r2SCAN+U run on NiLa4LiO8 in No. 65 finished: largest atomic moment = 0.89 μB, magnetisation = 0.00 T, lead of parallel spins over the best other order = -1 meV per magnetic atom
r2SCAN meta-GGA run on Ca3Li2N6 in No. 193 (remark: the magnetic order is undecided) finished: largest atomic moment = 0.06 μB, magnetisation = 0.03 T, size of the spin polarisation at Fermi level = 15 %, lead of parallel spins over the best other order = 4 meV per magnetic atom